Calculated properties

| compound | space group | system | functional | remark | bulk modulus B [GPa] |
|---|---|---|---|---|---|
| tetragonal Zr₄TaC₅ | I4/m, tetragonal | - | PBEsol | - | 258 |
| tetragonal Rb₂SCl₄ | I4/mmm, tetragonal | - | r2SCAN | - | 13 |
| tetragonal HfTiRu₃ | P4mm, tetragonal | - | PET-OMat-S (machine-learned potential) | - | 179 |
| ScPtAu7 | Imm2 | - | r2SCAN | - | 153 |
| Hf2Pd3Ag | P4mm | - | PBEsol | - | 170 |
| monoclinic Ag₂ZnSiSSe₃ | Cm, monoclinic | on the lattice of Ag2CdSiSSe3 | MACE-MPA-0 (machine-learned potential) | - | 37 |
| tetragonal Ru₂RhNiAl₄ | P4mm, tetragonal | - | MACE-MPA-0 (machine-learned potential) | - | 186 |
| trigonal CrW₃C₂N₂ | P3m1, trigonal | - | MACE-MPA-0 (machine-learned potential) | - | 407 |
| tetragonal Sc₄ZrCd₅ | P4/mmm, tetragonal | - | MACE-MPA-0 (machine-learned potential) | - | 72 |
| TiMo5 | Cmmm | - | SevenNet-l3i5 (machine-learned potential) | - | 226 |
| cubic Sc₃AlO | Pm3̄m, cubic | - | MACE-MPA-0 (machine-learned potential) | - | 91 |
| monoclinic Ga₇AlAs₂Sb₆ | Pm, monoclinic | - | PET-OMAD-S+D3(BJ) (machine-learned potential) | - | 57 |
| half-Heusler ZrNiSn | F4̄3m, cubic | - | BLYP | - | 112 |
| BaAgNaSe2 | Cmme | on the lattice of BaAgCuSe2 | HSE06 | - | 54 |
| rhombohedral Hf₃Zr₂O₁₀ | R3̄m, rhombohedral | - | PET-OMat-S (machine-learned potential) | - | 239 |
| orthorhombic Ni₂Cu₇ | Immm, orthorhombic | - | PBEsol | - | 182 |
| Cd2ZnSe3 | P3m1 | - | r2SCAN | - | 55 |
| cubic Ba₂MnMoO₆ | Fm3̄m, cubic | - | MACE-MPA-0 (machine-learned potential) | - | 115 |
| MgZnHfO4 | Imma | - | MACE-MPA-0 (machine-learned potential) | - | 142 |
| rhombohedral BaPbCl | R3̄m, rhombohedral | - | vdW-DF3-opt1 | - | 34 |
| tetragonal Ti₃TaCo₄ | P4/mmm, tetragonal | - | SevenNet-l3i5 (machine-learned potential) | - | 174 |
| cubic LiHfIrGe | F4̄3m, cubic | - | r2SCAN | - | 167 |
| orthorhombic Sr₂AuAl | Amm2, orthorhombic | - | HSEsol | - | 34 |
| monoclinic Zr₂OsSi₂ | C2/m, monoclinic | on the lattice of Zr2FeSi2 | r2SCAN | - | 230 |
| orthorhombic Cu₅RuAl₆ | Cmmm, orthorhombic | - | PBEsol | - | 147 |
| tetragonal Fe₉Co₂Pt | P4/mmm, tetragonal | - | PBEsol | - | 213 |
| hexagonal Ti₂Rh₂GaAl | P6̄m2, hexagonal | - | MACE-MPA-0 (machine-learned potential) | - | 162 |
| tetragonal Cd₃BeS₃Se | P4/mmm, tetragonal | - | PET-MAD-S 1.6 (machine-learned potential) | - | 82 |
| tetragonal Ti₅Fe₄Ir | P4/mmm, tetragonal | - | r2SCAN | doubtful | 59 |
| tetragonal CrRhPtPd | P4mm, tetragonal | - | MACE-MPA-0 (machine-learned potential) | - | 212 |
| monoclinic InGaS₂Se | Cm, monoclinic | - | PET-OMat-S (machine-learned potential) | - | 23 |
| monoclinic Rb₂Si₃Te₅ | C2/m, monoclinic | - | PET-MAD-S 1.6 (machine-learned potential) | - | 20 |